Within PBE+D3(BJ), ordered Cd0.5Hg0.5BrI (space group P-4m2, #115) (ε_biax = +3% in the (001) plane, all other strains zero) is found to have a nearest-neighbor distance averaged over all atoms of 2.762 Å, a minimum distance from Cd to its nearest neighbors of 2.828 Å and a maximum distance from Cd to its first-shell neighbors of 2.828 Å.
Within PBE, InSc5N6 (space group R3, #146) (at the lattice parameters of InGa5N6) is found to have a nearest-neighbor distance averaged over all atoms of 1.993 Å and an average distance from the Sc site to its 4 nearest neighbors of 1.995 Å.
Within PBEsol, Cd2PCl (space group R3m, #160) (ε_biax = +2.4% in the (0001) plane, all other strains zero) is found to have a nearest-neighbor distance averaged over all atoms of 2.552 Å, a minimum distance from Cl to its nearest neighbors of 2.779 Å and a maximum distance from Cl to its first-shell neighbors of 3.082 Å.
HgCd2S2Se (space group Imm2, #44) (at the lattice parameters of HgZn2S2Se) was studied in PBEsol, where its nearest-neighbor distance averaged over all atoms equals 2.407 Å and its average distance from the Cd site to its 4 nearest neighbors equals 2.415 Å.
Within PBE+D3(BJ), CuSnO2 (space group P4mm, #99) (ε = -3% along [100], all other strain components zero) is found to have a nearest-neighbor distance averaged over all atoms of 2.008 Å, a minimum distance from O to its nearest neighbors of 1.916 Å and a maximum distance from O to its first-shell neighbors of 1.962 Å.
Within PBE+D3(BJ), ordered HfSnSe1.5S2.5 (space group Cm, #8) ([010]–[100] shear strain: +3%) is found to have a nearest-neighbor distance averaged over all atoms of 2.574 Å, a minimum distance from Se to its nearest neighbors of 2.645 Å and a maximum distance from Se to its first-shell neighbors of 2.741 Å.
Within PBEsol, CaCuF4 (space group I4/mcm, #140) (at the lattice parameters of CaFeF4) is found to have a nearest-neighbor distance averaged over all atoms of 1.982 Å and an average distance from the Cu site to its 4 nearest neighbors of 1.908 Å.
Within PBEsol, ordered Ga0.5Al0.5P (space group Pmn21, #31) (ε_biax = +3% in the (001) plane, all other strains zero) is found to have a nearest-neighbor distance averaged over all atoms of 2.406 Å, a minimum distance from Al to its nearest neighbors of 2.410 Å and a maximum distance from Al to its first-shell neighbors of 2.415 Å.